First-principles data

With PET-MAD-S 1.6 (machine-learned potential), we obtain for TaV2Si6 in #21 (biaxial ε_∥ = +1.5%, (001) plane) a ΔE vs. the undeformed cell of 6.887 meV per atom and an average in-plane normal stress (+ tensile, − compressive) of 5.354 GPa.
With AM05, we obtain for Y2Rh4In3 in #164 (remark: doubtful: it includes the strain energy of another functional's geometry) a ΔH_f of -0.59 eV/atom.